Simulation summary

monoclinic ZrO2, lanthanum–hafnium defect pair (La_{Zr}–Hf_{Zr}), charge 0, spin 1/2, about C1 symmetry, nucleus: Zr with 7 O at 2.01 to 2.35 Å, 2.12 Å from the atom with the most spin by PBEsol on HSE06 geometries (remark: a lower, rearranged state exists) → ⁹¹Zr quadrupole coupling constant CQ -43.2 MHz, spin-up minus spin-down electron count in the atom's Voronoi cell -0.010 electrons
HfZrO4 (space group Pc), W on Hf's site next to interstitial H, polar orthorhombic phase, Hf and Zr in alternate (001) planes, charge -2, spin 1/2, about C1 symmetry, nucleus: Zr with 7 O at 2.03 to 2.35 Å, 3.76 Å from the atom with the most spin by PBEsol on HSE06 geometries (remark: not checked against measurements) → ⁹¹Zr quadrupole coupling constant CQ 25.9 MHz
zircon (ZrSiO4), yttrium–nitrogen defect pair (Y_{Zr}–N_{O}), charge 0, spin 1, about Cs symmetry, nucleus: Zr with 7 O at 2.06 to 2.30 Å and 1 N at 2.26 Å, 2.26 Å from the atom with the most spin by DFT-HSE06 → ⁹¹Zr quadrupole coupling constant CQ -15.9 MHz, asymmetry parameter η 0.80, spin-up minus spin-down electron count in the atom's Voronoi cell -0.018 electrons, integrated s spin density inside the atomic PAW sphere -0.004 electrons, p-projected spin magnetization within the atom's PAW sphere -0.001 electrons, atomic d spin population ρd (PAW sphere) -0.015 electrons
m-HfO2, zirconium–aluminum defect pair (Zr_{Hf}–Al_{Hf}), charge 0, spin 1/2, about C1 symmetry, nucleus: Zr with 7 O at 2.05 to 2.42 Å, part of the defect, 4.75 Å from the atom with the most spin by DFT-HSE06 (remark: a lower, rearranged state exists) → ⁹¹Zr quadrupole coupling constant CQ -37.7 MHz, asymmetry parameter η 0.12, spin-up minus spin-down electron count in the atom's Voronoi cell 0.000 electrons